| Crystal | Case | Theory | Remark | Minimum E_seg with respect to an equivalent bulk NiAl site (negative if bound) [eV] |
|---|---|---|---|---|
| symmetric Σ9 (221)[11̄0] tilt boundary with W-for-Ni substitution in NiAl (CsCl prototype) | number of solute atoms per unit GB area = 1.35 nm⁻² | DFT (PBEsol) | not checked against measurements; a lower structure may exist | -0.72 |